Rb3Mo2O8 in C2/c
functional: r2SCAN+U
modulus of rigidity (G): 8 GPa
modulus of elasticity in tension: 22 GPa